Within ωB97X-D3(BJ), the Al(CH3)3···CH3SH precursor complex on the gas-phase protolysis pathway to Al(CH3S)(CH3)2 + CH4 (singlet) is found to have an entropy relative to the separated reactants at 298 K and 1 bar of -149.4 J/(mol K) and a Hirshfeld fragment charge (first reactant) of -0.30 e.
A C atom (in C6H16NSi; bonded to 3 H and C; one of 4 alike) of reacted SiH3(NiPr2) (split into C6H16NSi (on Cu) and H (on Cu)) on uncovered (100) face of copper (coverage 0.99 per nm²) was studied in PBEsol ΔSCF on r²SCAN+rVV10 geometries (remark: its lab check passed, but had no case like this; other products may be lower; the hole is probably overscreened in this small cell; a charge-transfer final state, so the main line may lie higher), where its C 1s binding energy (referenced to the Fermi level, calibrated to one measured line) equals 284.95 eV.
the surface reaction SiH4(ads) → SiH3(ads) + H(ads) on Co/Si-terminated CoSi(100) initially covered with PF3 at 4.3 per nm² (1.17 nm² cell) was studied in RPBE//rev-vdW-DF2, where its forward activation barrier from the adsorbed reactant equals 0.19 eV, its transition-state energy relative to the separately adsorbed products equals 0.07 eV and its saddle-point energy with respect to the gaseous reactant equals -0.02 eV.
Within transition-state theory on r²SCAN+rVV10, the reaction NH2* + H2O2 → OOH* + NH3 (surface group's replacement) on (10-10) surface of GaN with one NH2 group on each outermost gallium atom and one hydrogen atom on each outermost nitrogen atom (0.99 nm² cell) (remark: not checked against measurements) is found to have a log10(kf/s⁻¹) at 300 °C starting from the adsorbed pre-reaction complex of 5.2 and a log10(kf/s⁻¹) at 400 °C starting from the adsorbed pre-reaction complex of 6.2.
Within PBE0-D3(BJ)//ωB97X-D3(BJ), the gas-phase dissociative ionization e⁻ + As(NH2)(OtBu)2 → As(NH2)(OtBu)⁺ + OtBu + 2 e⁻ (remark: not checked against measurements) is found to have a thermodynamic threshold energy at 0 K of 9.44 eV.
Mg_Si-Mg_Si in 4H-SiC (P63mc, hexagonal) (in its lowest form at each charge) was studied in HSE06 (remark: the spin is unsure; not checked against measurements), where its hydrostatic strain-induced shift in formation energy for charge state q = 0 at ΔV/V = -1.5% equals 328 meV, its hydrostatic strain-induced shift in formation energy for charge state q = 0 at ΔV/V = +1.5% equals -327 meV, its ΔE_form (-2% biaxial strain, (001) plane, q = 0) equals 799 meV, its ΔE_form (+2% biaxial strain, (001) plane, q = 0) equals -912 meV, its ΔE_form (-1% strain, uniaxial stress ∥ [100], q = 0, most stable orientation) equals 138 meV and its ΔE_form (+1% strain, uniaxial stress ∥ [100], q = 0, most stable orientation) equals -209 meV.
The band of the Mo-O stretch of O bonded to Mo and Sn (one mode per cell) at the reacting site after the step MoO2Cl2 → MoO2Cl* + Cl* on rutile-phase SnO2(110), clean (1.3 nm² cell) was studied in r²SCAN+rVV10 (remark: the product may have lower forms), where its mean length of the bonds involved in the stretch equals 1.786 Å and its Cartesian force constant of the bonded pair projected onto the bond axis equals 27.1 eV/Å².
Within r2SCAN, GaSb:Si (F-43m, N_Si = 2.7×10²⁰ cm⁻³, 1.56% of Ga sites) (periodic array of neutral dopants, at the undoped r2SCAN+rVV10 lattice, no spin-orbit coupling) (remark: not checked against measurements) is found to have a dopant scattering strength for electrons 0.18 eV from the band edge at scattering vector 0.89 Å⁻¹, as rms matrix element times cell volume of 130 eV Å³.
Within TASK on r²SCAN geometries, Sn:MgZnO2 (Pmc2₁) at [Sn] = 6.6×10²⁰ cm⁻³, i.e. 3.12% of the Mg sites (ordered alloy, periodic array of neutral dopants, at the undoped r2SCAN lattice, no spin-orbit coupling) (remark: not checked against measurements) is found to have a calculated ε̄ − EV of the second-lowest in-gap impurity band of 1.71 eV, a calculated E_min − E_VBM of the second-lowest impurity band in the gap of 1.66 eV, a calculated upper band edge of the 2nd-lowest gap impurity band above the VB edge of 1.72 eV, a filling of the second-lowest impurity band in the gap of 100 %, an on-site Sn contribution to the second-lowest impurity band in the forbidden gap of 29 % and a share on Sn's neighbours of the second-lowest impurity band in the gap of 56 %.
Within PBEsol + Landauer transport, Cl at the Σ5(001) twist GB in fcc Ir (substituting for Ir, 2.71 solute atoms per nm²) (remark: the same calculation in r2SCAN missed its lab check on pure metals' clean boundaries; may not be converged) is found to have a solute-induced increase in specific grain boundary resistance of 0.14 fΩ m², a RA product of 0.741 fΩ m², an average electron reflection coefficient of 60.2 % and a Landauer G/A of 0.8124 ×10¹⁵ S/m².
Within HSE06-D3(BJ)//r²SCAN+rVV10, the etch reaction MgO(s) + 2 iPrOH(g) → Mg(OiPr)2(g) + H2O(g) of bulk solid MgO (Fm-3m) (remark: only r2SCAN+rVV10 has a lab check's verdict) is found to have an overall energy of reaction per atom etched of 3.43 eV.
An O atom (bonded to 2 Ga and 1 Zn at 1.84 to 1.97 Å) in amorphous Ga-Zn oxide (Ga:Zn = 2:1) (defect-free, quenched sample 5) was studied in HSE06 on r²SCAN geometries (remark: such values missed their lab check; a learned potential made the glass), where its ¹⁷O quadrupolar coupling constant C_Q equals 5.51 MHz.
Brittle cleavage on a (111) plane containing an interstitial carbon layer in Rh (Fm-3m, cubic) (4.0 C per nm² or 1 per 4 primitive cells of the plane, neutral cell, cut between atomic planes 2.19 Å apart) was studied in r2SCAN (remark: r2SCAN probably overstates the clean faces' magnetism), where its normal traction Tn at rigid opening δ = 0.25 Å equals 28.6 GPa, its normal traction Tn at rigid opening δ = 0.45 Å equals 34.6 GPa, its normal traction Tn at rigid opening δ = 0.49 Å equals 34.7 GPa, its normal traction Tn at rigid opening δ = 0.65 Å equals 33.0 GPa, its normal traction Tn at rigid opening δ = 0.9 Å equals 26.7 GPa and its normal traction Tn at rigid opening δ = 1.4 Å equals 13.3 GPa.
In on P's site at the In core of the 30° Shockley partial in InP (F-43m, cubic) (Burgers vector 1/6⟨112⟩, line along ⟨110⟩, glide plane (111), core structure: glide set, with its core atoms paired along the line, one defect per 16.7 Å of line) was studied in r2SCAN (remark: not checked against measurements), where its charge transition level ε(+1/0) in the bulk, relative to the VBM equals 0.49 eV and its charge transition level ε(0/-1) in the bulk, relative to the VBM equals 0.75 eV.
thermal ALD of RuAl on Al-terminated RuAl(100) from [RuCl2(CO)3]2, then Al(C2H5)3 (doses: 10 Pa for 2 s then 100 Pa for 10 s, with 5 s purges) was studied in a mean-field microkinetic model on r²SCAN+rVV10//rev-vdW-DF2 (worse than guessing on published processes) (remark: this model missed its lab check; growth from the precursor alone may be false; the model has no sink for the precursor's carbon, so any that stays limits growth; no growth of RuAl, with solid Al2O3 favoured; that may be false, as this functional puts deposition too far uphill; the co-reactant alone keeps depositing its own metal), where its net Ru atom uptake per ALD cycle at 400 °C equals 0.0052 atoms/nm².
Within r²SCAN+rVV10, a 2-atom Ni cluster on bare cubic TaN(100), distorted (lowest form found, unreacted with the surface) (remark: this method missed its lab check; the slab's magnetism may be an artefact; a soft, vacancy-free slab, unlike the real crystal) is found to have an average adatom–adatom binding energy per atom of the cluster, isolated-adatom reference (positive = attractive) of 0.38 eV and a single-atom removal energy, referenced to an isolated adatom on the surface of 0.76 eV.